Calculated properties

With PBEsol, we obtain for interphase-boundary diffusion of H along coincidence-matched Mo(110)/β-Si3N4(0001) (periodic interface cell with 15:2 surface cells, 19.5° between the lattices, Si3N4 strain 3.6% × 1.5%) (remark: the same calculation in r2SCAN missed its lab check; an idealized interface) a substitutional H energy relative to the most stable H site there of 1.18 eV and an excess energy of H on an interstitial site over the most favorable H configuration there of 0.00 eV. With r²SCAN, we obtain for H diffusion along the coincidence interface of Ru(0001) with TiN(001) (periodic interface cell with 16:11 surface cells, 4.3° between the lattices, TiN strain 3.1% × -0.2%) (remark: this method missed its lab check; an idealized interface) a substitutional H energy relative to the most stable H site there of 0.11 eV and an excess energy of H on an interstitial site over the most favorable H configuration there of 0.00 eV.